* PbS<sub>3</sub> (P2<sub>1</sub>/m): r2SCAN and r2SCAN+rVV10 ε(0) 25
* RhPS<sub>4</sub> (P-1): r2SCAN and r2SCAN+rVV10 ε(0) 8
* SrYAl<sub>3</sub>O<sub>7</sub> (Cmm2): r²SCAN ε(0) 10
* Rb<sub>2</sub>TiO<sub>3</sub> (Cmce): r²SCAN ε(0) 8
* CaBiO<sub>2</sub>F (P2<sub>1</sub>/m): r²SCAN ε(0) 11
* BaPtF<sub>6</sub> (R-3): r²SCAN ε(0) 7
* Zn2SiSe4 (I-42m): r²SCAN ε(0) 9
* Sc<sub>2</sub>TeS<sub>2</sub> (Immm): r2SCAN and r2SCAN+rVV10 ε(0) 19
* Zr<sub>2</sub>FePtSb<sub>2</sub> (I-42d): r²SCAN ε(0) 28
* cubic perovskite CsMnF<sub>3</sub>: r2SCAN+U and HSE06 ε(0) 8
* MgNb<sub>4</sub>O<sub>10</sub> (P1): r²SCAN ε(0) 28
* ScGaS3 (Pnma): r²SCAN ε(0) 10
* Ta<sub>9</sub>NbO<sub>25</sub> (I-4): r²SCAN ε(0) 35
* Bi<sub>4</sub>Te<sub>3</sub>Se<sub>3</sub> (R3m): r2SCAN and r2SCAN+rVV10 ε(0) 63
* La<sub>4</sub>O<sub>4</sub>SeS<sub>2</sub> (Amm2): r²SCAN ε(0) 17
* MgH<sub>4</sub>C<sub>4</sub>O<sub>6</sub> (C2/c): r²SCAN ε(0) 4
* C<sub>4</sub>H<sub>4</sub>Li<sub>2</sub>O<sub>6</sub> (Cc): r2SCAN and r2SCAN+rVV10 ε(0) 4
* SrAl<sub>2</sub>S<sub>4</sub> (Fddd): r²SCAN ε(0) 8
* In<sub>2</sub>TiO<sub>5</sub> (Pnma): r²SCAN ε(0) 23
* Cs2Cu2TiSe4 (P42/mcm): r2SCAN and r2SCAN+rVV10 ε(0) 8
* Na<sub>3</sub>BN<sub>2</sub> (P2<sub>1</sub>/c): r²SCAN ε(0) 7
* garnet-type Ca<sub>3</sub>Fe<sub>2</sub>Ge<sub>3</sub>O<sub>12</sub>: r2SCAN+U and HSE06 ε(0) 12
* SrGa4O7 (Pmn21): r²SCAN ε(0) 12
* Ca<sub>6</sub>Se<sub>5</sub>S (C2/m): r2SCAN and r2SCAN+rVV10 ε(0) 11